crystal & case & method & remark & result \\
\hline
Ge-Ge bond cleavage by aqueous HF in the Ge(GeH$_3$)(SiH$_3$)(OH)-GeH$_3$ cluster model of SiGe & 3 further explicit waters, etchant at 1 mol/L, direct path with no adduct & LC-ωPBE-D3(BJ)/SMD//B3LYP-D4 & this method missed its lab check & Gibbs energy change ΔG for forming the prereaction complex from the separated reactants at 25 °C 16.0 kJ/mol; ΔG(separated reactants → TS, 25 °C) for concerted Ge–F formation, Ge–Ge cleavage and 2 H transfers 147.4 kJ/mol; Gibbs free energy of the product complex relative to the separated reactants at 25 °C 8.7 kJ/mol \\
H$_3$PO$_4$-induced Si–N bond rupture in SiH$_2$(NH$_2$)–NHSiH$_3$ (a model compound for polysilazane or hydrogen-rich nitride) in aqueous media & 3 further explicit waters, etchant at 1 mol/L, associative path & r²SCAN-D4/SMD//B3LYP-D4 & this method missed its lab check & Gibbs energy change ΔG for forming the prereaction complex from the separated reactants at 25 °C -7.9 kJ/mol; ΔG of TS1 for Si-O bond formation at 25 °C with respect to the separate reactants 4.0 kJ/mol; free energy of intermediate 1 (adduct) at 25 °C with respect to the separated reactants -38.7 kJ/mol; G(TS2, 2 H transfers) − G(separated reactants) at 25 °C -14.6 kJ/mol; relative Gibbs energy of the adduct INT2 (25 °C, separated reactants as zero) -42.2 kJ/mol; Gibbs free energy of the product complex relative to the separated reactants at 25 °C -70.8 kJ/mol \\
aqueous oxidation of the Si-H bond of Si-H at a corner of a ten-atom cage cut from silicon and capped with H, as on a (111) face (a cluster model of silicon) by peracetic acid & 3 further explicit waters, etchant at 1 mol/L, one-step oxidation & LC-ωPBE-D3(BJ)/SMD//B3LYP-D4 & this method missed its lab check & Gibbs energy change ΔG for forming the prereaction complex from the separated reactants at 25 °C 19.4 kJ/mol; G$_{TS}$ − ΣG(isolated reactants) (25 °C, Si-O and H-O formed, Si-H and O-O cleaved, 4 H transferred) 156.8 kJ/mol; Gibbs free energy of the product complex relative to the separated reactants at 25 °C -382.0 kJ/mol \\
the aqueous oxidation of the Ge-H bond of GeH2(SiH3)-H (a cluster model of SiGe) by H2O2 & 3 further explicit waters, etchant at 1 mol/L, one-step oxidation & ωB97M-V/SMD//B3LYP-D4 & this method missed its lab check & Gibbs energy change ΔG for forming the prereaction complex from the separated reactants at 25 °C 28.3 kJ/mol; Gibbs free energy of the product complex relative to the separated reactants at 25 °C -334.9 kJ/mol \\
aqueous-phase Si–N bond breaking by H$_2$SO$_4$ in silicon nitride modeled by the Si(NHSiH$_3$)$_3$-NH$_2$ cluster & 3 further explicit waters, etchant at 1 mol/L, its parts already together, associative path & PBE0-D3(BJ)/SMD//B3LYP-D4 & this method missed its lab check & Gibbs energy change ΔG for forming the prereaction complex from the separated reactants at 25 °C -38.4 kJ/mol; free energy of intermediate 1 (adduct) at 25 °C with respect to the separated reactants -14.5 kJ/mol; G(TS2, 2 H transfers) − G(separated reactants) at 25 °C -8.6 kJ/mol; relative Gibbs energy of the adduct INT2 (25 °C, separated reactants as zero) -38.3 kJ/mol; ΔG(TS3, Si–N cleavage) vs. separated reactants at 25 °C -12.4 kJ/mol; Gibbs free energy of the product complex relative to the separated reactants at 25 °C -89.2 kJ/mol \\
Si(SiH$_3$)$_3$-H + HF (Si-H cleavage in water, Si cluster model) & 3 further explicit waters, etchant at 1 mol/L, direct path with no adduct & DLPNO-CCSD(T)/CBS//B3LYP-D4 plus ωB97M-V/SMD solvation & this method missed its lab check & Gibbs energy change ΔG for forming the prereaction complex from the separated reactants at 25 °C 34.6 kJ/mol; transition-state Gibbs energy with respect to the separated reactants at 25 °C (Si-F bond forming, Si-H bond breaking, 4 hydrogen transfers) 124.8 kJ/mol; Gibbs free energy of the product complex relative to the separated reactants at 25 °C -16.7 kJ/mol \\
Si-O bond breaking by OH⁻(aq) in SiO$_2$ modeled as a Si(OSiH$_3$)F$_2$-OSiH$_3$ cluster & 3 further explicit waters, etchant at 1 mol/L, associative path & ωB97M-V/SMD//B3LYP-D4 & this method missed its lab check & Gibbs energy change ΔG for forming the prereaction complex from the separated reactants at 25 °C 31.3 kJ/mol; G(TS1) − G(separated reactants) for Si–O bond formation with H transfer at 25 °C 35.4 kJ/mol; ΔG(INT) vs. separated reactants (adduct, 25 °C) -57.7 kJ/mol; free energy of the second transition state (Si–O bond breaking) relative to the isolated reactants at 25 °C 7.9 kJ/mol; Gibbs free energy of the product complex relative to the separated reactants at 25 °C -45.3 kJ/mol \\
the aqueous cleavage of the Ge-Ge bond of GeH3-GeH3 (a cluster model of germanium) by HF & 3 further explicit waters, etchant at 1 mol/L, direct path with no adduct & r²SCAN-D4/SMD//B3LYP-D4 & this method missed its lab check & Gibbs energy change ΔG for forming the prereaction complex from the separated reactants at 25 °C 26.8 kJ/mol; ΔG(separated reactants → TS, 25 °C) for concerted Ge–F formation, Ge–Ge cleavage and 4 H transfers 149.5 kJ/mol \\
aqueous cleavage of the Si-O bond of Si(CH3)2(CH2OC(O)(C(CH3)(=CH2)))-OCH2CH3 by acid hydrolysis with H3O⁺ & 3 further explicit waters, etchant at 1 mol/L, associative path & PBE0-D3(BJ)/SMD//B3LYP-D4 & this method missed its lab check & Gibbs energy change ΔG for forming the prereaction complex from the separated reactants at 25 °C 12.7 kJ/mol; G(TS1) − G(separated reactants) for Si–O bond formation with H transfer at 25 °C 69.3 kJ/mol; ΔG(INT) vs. separated reactants (adduct, 25 °C) 58.4 kJ/mol; ΔG$_{TS2}$ (Si-O breaking + H transfer, T = 25 °C, relative to the free reactants) 67.3 kJ/mol; Gibbs free energy of the product complex relative to the separated reactants at 25 °C 10.3 kJ/mol \\
Si–O bond cleavage in Si(OSiH$_3$)$_2$Cl-OSiH$_3$ (a cluster model of SiO$_2$) by HF together with H$_3$O⁺ in aqueous solution & 3 further explicit waters, etchant at 1 mol/L, its parts already together, associative path & PBE0-D3(BJ)/SMD//B3LYP-D4 & this method missed its lab check & Gibbs energy change ΔG for forming the prereaction complex from the separated reactants at 25 °C 40.1 kJ/mol; G(TS1) − G(separated reactants) for Si–F bond formation with H transfer at 25 °C 76.9 kJ/mol; free energy of intermediate 1 (adduct) at 25 °C with respect to the separated reactants 63.5 kJ/mol; relative Gibbs energy of the adduct INT2 (25 °C, separated reactants as zero) 57.1 kJ/mol; Gibbs free energy of the product complex relative to the separated reactants at 25 °C 35.0 kJ/mol \\
the aqueous cleavage of the Si-Si bond of SiH(SiH3)2-SiH3 (a cluster model of silicon) by HO2⁻ (keeping its O-O bond) & 3 further explicit waters, etchant at 1 mol/L, associative path & ωB97M-V/SMD//B3LYP-D4 & this method missed its lab check & Gibbs energy change ΔG for forming the prereaction complex from the separated reactants at 25 °C 23.8 kJ/mol; ΔG of TS1 for Si-O bond formation at 25 °C with respect to the separate reactants 33.5 kJ/mol; ΔG(INT) vs. separated reactants (adduct, 25 °C) 24.5 kJ/mol; G$_{rel}$(TS2) for Si-Si scission and H transfer (T = 25 °C, isolated reactants = 0) 83.5 kJ/mol; Gibbs free energy of the product complex relative to the separated reactants at 25 °C -40.1 kJ/mol \\
aqueous cleavage of the In-O bond of In(OH)2(H2O)-OSn(OH)3 (a cluster model of an oxide of In, Ga, Zn or Sn, such as IGZO or ITO) by oxalic acid & 3 further explicit waters, etchant at 1 mol/L, a path on which the metal first binds the new group & LC-ωPBE-D3(BJ)/SMD//B3LYP-D4 & this method missed its lab check; includes the metal's uptake of water; the metal may hold too few waters; forms with a further bridge, which can be much lower, were left out & Gibbs energy change ΔG for forming the prereaction complex from the separated reactants at 25 °C -10.0 kJ/mol; ΔG of TS1 for In-O bond formation at 25 °C with respect to the separate reactants 33.5 kJ/mol; ΔG(INT1) at 25 °C relative to separated reactants (scissile bond intact, incoming non-water ligand coordinated to the metal) -57.8 kJ/mol; relative free energy of the bond-intact second intermediate bearing a new non-aqua ligand on the metal (25 °C, sum of isolated reactants set to zero) -73.5 kJ/mol; ΔG(TS3, In–O cleavage) vs. separated reactants at 25 °C -23.1 kJ/mol; Gibbs free energy of the product complex relative to the separated reactants at 25 °C -31.9 kJ/mol \\
aqueous-phase Si–N bond breaking by HF in silicon nitride modeled by the Si(NH$_2$)$_2$(OH)-N(SiH$_3$)$_2$ cluster & 3 further explicit waters, etchant at 1 mol/L, associative path & PBE0-D3(BJ)/SMD//B3LYP-D4 & this method missed its lab check & Gibbs energy change ΔG for forming the prereaction complex from the separated reactants at 25 °C -10.0 kJ/mol; ΔG of TS1 for Si-F bond formation at 25 °C with respect to the separate reactants 17.0 kJ/mol; free energy of intermediate 1 (adduct) at 25 °C with respect to the separated reactants -29.1 kJ/mol; ΔG of TS2 vs. separated reactants (H transfer, 25 °C) 1.2 kJ/mol; relative Gibbs energy of the adduct INT2 (25 °C, separated reactants as zero) 1.6 kJ/mol; third transition-state free energy at 25 °C for silicon–oxygen bond formation with hydrogen transfer, referenced to infinitely separated reactants 19.1 kJ/mol \\
the aqueous cleavage of the Ge-Si bond of GeH3-SiH3 (a cluster model of SiGe) by HF2⁻ & 3 further explicit waters, etchant at 1 mol/L, direct path with no adduct & r²SCAN-D4/SMD//B3LYP-D4 & this method missed its lab check & Gibbs energy change ΔG for forming the prereaction complex from the separated reactants at 25 °C 25.9 kJ/mol; ΔG(separated reactants → TS, 25 °C) for concerted Ge–F formation, Ge–Si cleavage and H transfer 159.5 kJ/mol; Gibbs free energy of the product complex relative to the separated reactants at 25 °C 20.2 kJ/mol \\
the aqueous oxidation of the Si-Ge bond of SiH(GeH3)2-GeH3 (a cluster model of SiGe) by peracetic acid & 3 further explicit waters, etchant at 1 mol/L, multistep oxidation & PBE0-D3(BJ)/SMD//B3LYP-D4 & this method missed its lab check & Gibbs energy change ΔG for forming the prereaction complex from the separated reactants at 25 °C 21.8 kJ/mol; first transition-state Gibbs energy referenced to infinitely separated reactants (silicon–oxygen bond formation and 2 hydrogen transfers, 25 °C) 92.9 kJ/mol; ΔG(INT) vs. separated reactants (adduct, 25 °C) 91.5 kJ/mol; Gibbs energy of the second transition state relative to the separated reactants (Ge-O forms, Si-Ge breaks, O-O breaks and 2 H transfers, 25 °C) 106.7 kJ/mol; Gibbs free energy of the product complex relative to the separated reactants at 25 °C -370.3 kJ/mol \\
aqueous cleavage of the Si-H bond of Si-H on the dimer of a nine-atom cage cut from Si(100) and capped with H (a cluster model of silicon) by HF & 3 further explicit waters, etchant at 1 mol/L, direct path with no adduct & ωB97M-V/SMD//B3LYP-D4 & this method missed its lab check & Gibbs energy change ΔG for forming the prereaction complex from the separated reactants at 25 °C 27.9 kJ/mol; transition-state Gibbs energy with respect to the separated reactants at 25 °C (Si-F bond forming, Si-H bond breaking, 3 hydrogen transfers) 122.2 kJ/mol; Gibbs free energy of the product complex relative to the separated reactants at 25 °C -22.8 kJ/mol \\
aqueous-phase Si–N bond breaking by NH$_3$ in silicon nitride modeled by the Si(NH$_2$)$_3$-N(SiH$_3$)$_2$ cluster & 3 further explicit waters, etchant at 1 mol/L, associative path & LC-ωPBE-D3(BJ)/SMD//B3LYP-D4 & this method missed its lab check & Gibbs energy change ΔG for forming the prereaction complex from the separated reactants at 25 °C 19.9 kJ/mol; G(TS1) − G(separated reactants) for Si–O bond formation with H transfer at 25 °C 89.2 kJ/mol; free energy of intermediate 1 (adduct) at 25 °C with respect to the separated reactants 3.6 kJ/mol; relative Gibbs energy of the adduct INT2 (25 °C, separated reactants as zero) 63.9 kJ/mol; relative Gibbs energy of TS3 (Si-N scission and H transfer, 25 °C, separated reactants = 0) 118.8 kJ/mol; Gibbs free energy of the product complex relative to the separated reactants at 25 °C 26.2 kJ/mol \\
aqueous cleavage of the Si-O bond of SiH-O at a corner of the cage Si4O6, whose other corners bear H (a cluster model of hydrogen silsesquioxane) by H3PO4 & 3 further explicit waters, etchant at 1 mol/L, associative path & PBE0-D3(BJ)/SMD//B3LYP-D4 & this method missed its lab check & Gibbs energy change ΔG for forming the prereaction complex from the separated reactants at 25 °C 29.7 kJ/mol; ΔG(INT) vs. separated reactants (adduct, 25 °C) 35.3 kJ/mol; ΔG‡ of TS2 (Si–O scission with 2 H transfers, 25 °C) measured from the separated reactants 37.9 kJ/mol; Gibbs free energy of the product complex relative to the separated reactants at 25 °C -61.5 kJ/mol \\
the aqueous cleavage of the Si-Br bond of SiH2(SiH3)-Br (a cluster model of silicon after a halogen's etch) by F⁻ & 3 further explicit waters, etchant at 1 mol/L, associative path & ωB97M-V/SMD//B3LYP-D4 & this method missed its lab check & Gibbs energy change ΔG for forming the prereaction complex from the separated reactants at 25 °C 30.5 kJ/mol; ΔG(INT) vs. separated reactants (adduct, 25 °C) -35.4 kJ/mol; Gibbs free energy of the product complex relative to the separated reactants at 25 °C -52.5 kJ/mol \\
Si-N bond breaking by HF$_2$⁻(aq) in SiCN modeled as a Si(CH$_3$)$_2$(NH$_2$)-NHSiH$_3$ cluster & 3 further explicit waters, etchant at 1 mol/L, associative path & r²SCAN-D4/SMD//B3LYP-D4 & this method missed its lab check & Gibbs energy change ΔG for forming the prereaction complex from the separated reactants at 25 °C 7.3 kJ/mol; ΔG of TS1 for Si-F bond formation at 25 °C with respect to the separate reactants 48.1 kJ/mol; free energy of intermediate 1 (adduct) at 25 °C with respect to the separated reactants -15.3 kJ/mol; relative Gibbs energy of the adduct INT2 (25 °C, separated reactants as zero) 54.3 kJ/mol; Gibbs free energy of the product complex relative to the separated reactants at 25 °C -21.6 kJ/mol \\
aqueous cleavage of the Si-O bond of Si(CH(CH3)2)(OH)2-OSiH3 (a cluster model of a low-k film or a silane's monolayer) by HF2⁻ & 3 further explicit waters, etchant at 1 mol/L, associative path & r²SCAN-D4/SMD//B3LYP-D4 & this method missed its lab check & Gibbs energy change ΔG for forming the prereaction complex from the separated reactants at 25 °C 7.6 kJ/mol; ΔG of TS1 for Si-F bond formation at 25 °C with respect to the separate reactants 54.9 kJ/mol; ΔG(INT) vs. separated reactants (adduct, 25 °C) 44.8 kJ/mol; ΔG$_{TS2}$ (Si-O breaking + H transfer, T = 25 °C, relative to the free reactants) 48.5 kJ/mol; Gibbs free energy of the product complex relative to the separated reactants at 25 °C 7.9 kJ/mol \\
the aqueous cleavage of the Si-Si bond of SiH(OSiH3)2-SiH3 (a cluster model of silicon's native oxide) by HF & 3 further explicit waters, etchant at 1 mol/L, associative path & ωB97M-V/SMD//B3LYP-D4 & this method missed its lab check & Gibbs energy change ΔG for forming the prereaction complex from the separated reactants at 25 °C 36.4 kJ/mol; first transition-state Gibbs energy referenced to infinitely separated reactants (silicon–fluorine bond formation and 2 hydrogen transfers, 25 °C) 48.6 kJ/mol; free energy of intermediate 1 (adduct) at 25 °C with respect to the separated reactants 48.5 kJ/mol; relative Gibbs energy of TS2 (Si-Si cleavage, 25 °C, separated reactants = 0) 89.1 kJ/mol; G(INT2) − G(separated reactants) at 25 °C (bond broken, new group on the center) 64.7 kJ/mol; Gibbs free energy of the product complex relative to the separated reactants at 25 °C -108.1 kJ/mol \\
the aqueous cleavage of the Al-O bond of Al(OH)2(H2O)-OSi(OH)3 (a cluster model of a silicate of Al) by H2O2 (keeping its O-O bond) & 3 further explicit waters, etchant at 1 mol/L, a path on which the metal first binds the new group & ωB97M-V/C-PCM//B3LYP-D4 & this method missed its lab check; includes the metal's uptake of water; the metal may hold too few waters; forms with a further bridge, which can be much lower, were left out & Gibbs energy change ΔG for forming the prereaction complex from the separated reactants at 25 °C -13.4 kJ/mol; ΔG of TS1 for Al-O bond formation at 25 °C with respect to the separate reactants -7.8 kJ/mol; ΔG(INT1) at 25 °C relative to separated reactants (scissile bond intact, incoming non-water ligand coordinated to the metal) -9.7 kJ/mol; ΔG of TS2 vs. separated reactants (H transfer, 25 °C) 12.3 kJ/mol; relative free energy of the bond-intact second intermediate bearing a new non-aqua ligand on the metal (25 °C, sum of isolated reactants set to zero) -0.1 kJ/mol; Gibbs energy ΔG of transition state 3 (hydrogen transfer step) with respect to infinitely separated reactants at 25 °C 44.3 kJ/mol \\
the aqueous cleavage of the In-O bond of [In(OH)3-OSi(OH)3]⁻ (a cluster model of a silicate of In) by HCl & 3 further explicit waters, etchant at 1 mol/L, its parts already together, a path on which the metal first binds the new group & r²SCAN-D4/SMD//B3LYP-D4 & this method missed its lab check; includes the metal's uptake of water; the metal may hold too few waters; forms with a further bridge, which can be much lower, were left out & Gibbs energy change ΔG for forming the prereaction complex from the separated reactants at 25 °C -54.0 kJ/mol; ΔG of TS1 for In-Cl bond formation at 25 °C with respect to the separate reactants -45.6 kJ/mol; ΔG(INT1) at 25 °C relative to separated reactants (scissile bond intact, incoming non-water ligand coordinated to the metal) -72.5 kJ/mol; G(TS2, 2 H transfers) − G(separated reactants) at 25 °C -50.1 kJ/mol; relative free energy of the bond-intact second intermediate bearing a new non-aqua ligand on the metal (25 °C, sum of isolated reactants set to zero) -62.9 kJ/mol; ΔG(TS3, In–O cleavage) vs. separated reactants at 25 °C -53.3 kJ/mol \\